Calculated properties

## orthorhombic C7H13Cl2N (#19), under 2 GPa
rVV10 results
lowest optical phonon at the zone centre (negative if imaginary): 34.17 cm⁻¹

## tetragonal C1 Ge4 Pb4 Sn1 (#119)
BEEF-vdW results
density of states within about 0.2 eV of the Fermi level: 0.215 states/eV per atom